Task: estimate the r²SCAN+rVV10 result for ordered Ag₂Te₀.₅Se₂.₅ [P1].
Answer: net spin moment 0.0 μB per atom

Q: What does r²SCAN+rVV10 give for BaRh₂Zn₃ [P6/mmm]?
A: The net spin moment is 0.0 μB per atom.